DFT results

With PET-OMat-S (machine-learned potential), we obtain for Co1 Ti3 (space group Immm) a heat of formation of -0.21 eV atom⁻¹. Calculations on ordered Sr0.25Ca0.75S (space group P4/mmm) (-1.5% axial strain in the [110] direction) with r2SCAN yield a lowest zone-center optical phonon frequency (negative if imaginary) of 74.65 cm^-1, an average ε_∞ of 4.524 and a n_avg (long-wavelength limit, mean over directions) of 2.127. Calculations on Cu1 In2 Li1 Te4 (space group I-4) with HSE06 yield a maximum phonon frequency at Γ (simulation cell) of 332.7 cm^-1 and a mixing energy relative to CuInTe2 and LiInTe2 in the I-42d structure of 4.435 meV atom⁻¹. Calculations on Al2 As1 In1 P2 (space group I-4m2) (-4.5% (110) biaxial strain) with PBEsol yield an elastic strain energy of 34.01 meV atom⁻¹ and an average in-plane stress (tensile positive) of -5.540 GPa. With PET-OMAD-S (machine-learned potential), we obtain for Ba1 Sb2 Sn1 Zn1 (space group Cmc21) (at 1 gigapascals) a volume of 29.0 Å³/atom. Calculations on Ba1 Ga1 Si1 (space group Pmmm) with r2SCAN+SOC yield a calculated band gap E_g of 0.00 eV. Calculations on ordered W0.625Mo0.375 (space group P4/mmm) with r2SCAN+SOC yield a volume of 15.8 Å³/atom. Calculations on Co2 Fe3 Ni1 (space group P2/m) with r2SCAN (remark: doubtful: it relaxed to a cell whose proportions differ from the given one's by over 8%) yield a DOS within ~0.4 eV of E_F of 0.773 states/eV per atom, a spin polarization near the Fermi level of -65.21 % and a maximum atom-resolved spin moment of 3.094 μ_B. With PBEsol, we obtain for Cu1 Mg1 Nb1 Ni1 (space group F-43m) a heat of formation of -0.04 eV atom⁻¹. With HSEsol, we obtain for O12 Te1 Y6 (space group R-3) a calculated band gap E_g of 4.97 eV. Calculations on Ca2Cu4SeS3 (space group Cm) with HISS yield a volume of 18.1 Å³/atom. Calculations on Ca1 K1 O2 Rb1 (space group I4mm) with PBEsol yield a lowest zone-center optical phonon frequency (negative if imaginary) of -182.6 cm^-1. Calculations on Cd1 Ge1 Li2 S2 Se2 (space group C2) with optB88-vdW yield a volume of 23.2 Å³/atom. Calculations on Ca3GaO (space group Pm-3m) with LDA yield a DOS within ~0.2 eV of E_F of 0.788 states/eV per atom. Calculations on CuAu-I-type MnPd (under uniaxial strain of +3% in the [001] direction, other dimensions fixed) with PBEsol+DMFT yield a calculated band gap E_g of 0.00 eV. Calculations on Cu2 In4 Ni1 (space group R-3m) with r2SCAN+rVV10 yield a DOS within ~0.2 eV of E_F of 0.410 states/eV per atom. Calculations on Co1 H6 La1 (space group R-3m) with PET-OMat-S (machine-learned potential) yield a lowest zone-center optical phonon frequency (negative if imaginary) of 85.70 cm^-1. Calculations on Ca1 O6 Pb1 Sr1 Zr1 (space group R3) (under uniaxial strain of +1.6% in the [1-100] direction, other dimensions fixed) with HSEsol+SOC yield a calculated direct band gap of 3.896 eV. Calculations on ordered InP0.125As0.875 (space group R3m) with PBE0 yield a calculated direct band gap of 0.933 eV. Calculations on Sn4GeTe5 (space group R-3m) with PBEsol (remark: without LO-TO splitting) yield an ω_max(Γ) of 146 cm^-1. With GFN1-xTB (tight binding), we obtain for ordered In0.5Al0.5P (space group I-42d) (+3% biaxial strain parallel to (001), zero out-of-plane strain) an elastic strain energy of 18.82 meV atom⁻¹ and an average in-plane stress (tensile positive) of 3.958 GPa. With PBEsol, we obtain for Mg1 Sn5 (space group P-62m) (+0.75% axial strain in the [0001] direction) an a of 5.680 Å, a c-axis lattice parameter of 5.459 Å, a ρ_calc of 6.726 g/cm^3, an average nearest-neighbor distance of 3.245 Å, a longest Sn bond length in the first coordination shell of 3.334 Å and a ⟨ε_⊥⟩ of -0.172 %. Calculations on As1 B2 Ga2 P1 Sb2 (space group C2) with PET-OMat-S+D3(BJ) (machine-learned potential) yield a compression modulus of 85 GPa. Calculations on Co4 Hf3 Zn1 (space group R-3m) with rev-vdW-DF2 (remark: doubtful: it includes the strain energy of another functional's geometry) yield a heat of formation of -0.40 eV atom⁻¹.